Calculations on La2CaAl (space group P4mm) with PBEsol yield a resistivity times mean free path, ρλ (in the basal plane) of 14.91 10⁻¹⁶ Ω m², a resistivity times mean free path, ρλ (along c) of 24.50 10⁻¹⁶ Ω m², a Poisson's ratio (Hill average) of 0.252, a longitudinal speed of sound in a polycrystal of 3.352 km/s, a transverse speed of sound in a polycrystal of 1.931 km/s and an elastic Debye temperature of 203.7 K. With r²SCAN, we obtain for LuZr3 (space group P4/mmm) a resistivity times mean free path, ρλ (in the basal plane) of 11.54 10⁻¹⁶ Ω m² and a resistivity times mean free path, ρλ (along c) of 11.37 10⁻¹⁶ Ω m². Calculations on YScCdAg (space group P4mm) with PBEsol yield a resistivity times mean free path, ρλ (in the basal plane) of 11.83 10⁻¹⁶ Ω m² and a resistivity times mean free path, ρλ (along c) of 19.26 10⁻¹⁶ Ω m². Calculations on Ru (space group R-3m) with r²SCAN yield a resistivity times mean free path, ρλ (in the basal plane) of 4.622 10⁻¹⁶ Ω m² and a resistivity times mean free path, ρλ (along c) of 8.785 10⁻¹⁶ Ω m². With PBEsol, we obtain for MoAlSb (space group I4mm) a resistivity times mean free path, ρλ (in the basal plane) of 80.90 10⁻¹⁶ Ω m², a resistivity times mean free path, ρλ (along c) of 62.05 10⁻¹⁶ Ω m², a Poisson's ratio (Hill average) of 0.186, a longitudinal speed of sound in a polycrystal of 6.317 km/s, a transverse speed of sound in a polycrystal of 3.922 km/s and an elastic Debye temperature of 502.3 K. Calculations on Ti₂AgNiAl₂ (space group P6̄m2) with PBEsol yield a resistivity times mean free path, ρλ (in the basal plane) of 32.65 10⁻¹⁶ Ω m², a resistivity times mean free path, ρλ (along c) of 4.207 10⁻¹⁶ Ω m², a Poisson's ratio (Hill average) of 0.312, a longitudinal speed of sound in a polycrystal of 5.984 km/s, a transverse speed of sound in a polycrystal of 3.125 km/s and an elastic Debye temperature of 423.5 K. With PBEsol, we obtain for HfZr2Al (space group P4/mmm) a resistivity times mean free path, ρλ (in the basal plane) of 13.71 10⁻¹⁶ Ω m², a resistivity times mean free path, ρλ (along c) of 16.21 10⁻¹⁶ Ω m², a Poisson's ratio (Hill average) of 0.262, a longitudinal speed of sound in a polycrystal of 4.897 km/s, a transverse speed of sound in a polycrystal of 2.780 km/s and an elastic Debye temperature of 338.5 K. With r²SCAN, we obtain for BaRhCu₂ (space group R3̄m) a resistivity times mean free path, ρλ (in the basal plane) of 12.03 10⁻¹⁶ Ω m² and a resistivity times mean free path, ρλ (along c) of 52.57 10⁻¹⁶ Ω m². Calculations on NiCu₂ (space group P3̄m1) with PBEsol yield a resistivity times mean free path, ρλ (in the basal plane) of 6.304 10⁻¹⁶ Ω m² and a resistivity times mean free path, ρλ (along c) of 9.626 10⁻¹⁶ Ω m². Calculations on SrAgO₂ (space group P4/mmm) with AM05 yield a resistivity times mean free path, ρλ (in the basal plane) of 14.45 10⁻¹⁶ Ω m² and a resistivity times mean free path, ρλ (along c) of 743.5 10⁻¹⁶ Ω m². Calculations on Zr2Ge (space group P4/nmm) with PBEsol yield a resistivity times mean free path, ρλ (in the basal plane) of 16.30 10⁻¹⁶ Ω m², a resistivity times mean free path, ρλ (along c) of 17.36 10⁻¹⁶ Ω m² and a Poisson's ratio (Hill average) of 0.288. Calculations on Hf2NbMo3 (space group R-3m) with PBEsol yield a resistivity times mean free path, ρλ (in the basal plane) of 11.58 10⁻¹⁶ Ω m², a resistivity times mean free path, ρλ (along c) of 13.31 10⁻¹⁶ Ω m², a Poisson's ratio (Hill average) of 0.341, a longitudinal speed of sound in a polycrystal of 5.044 km/s, a transverse speed of sound in a polycrystal of 2.480 km/s and an elastic Debye temperature of 316.7 K. With r²SCAN, we obtain for CaLaIrCu (space group P3m1) a resistivity times mean free path, ρλ (in the basal plane) of 35.97 10⁻¹⁶ Ω m² and a resistivity times mean free path, ρλ (along c) of 9.385 10⁻¹⁶ Ω m². With r²SCAN, we obtain for IrCuAl₂ (space group P6̄m2) a resistivity times mean free path, ρλ (in the basal plane) of 9.050 10⁻¹⁶ Ω m² and a resistivity times mean free path, ρλ (along c) of 6.728 10⁻¹⁶ Ω m². Calculations on WPt3 (space group I4/mmm) with r²SCAN yield a resistivity times mean free path, ρλ (in the basal plane) of 7.947 10⁻¹⁶ Ω m² and a resistivity times mean free path, ρλ (along c) of 15.58 10⁻¹⁶ Ω m². With PBEsol, we obtain for Ti₃PtZn₂ (space group P4mm) a resistivity times mean free path, ρλ (in the basal plane) of 13.02 10⁻¹⁶ Ω m², a resistivity times mean free path, ρλ (along c) of 117.7 10⁻¹⁶ Ω m² and a Poisson's ratio (Hill average) of 0.321.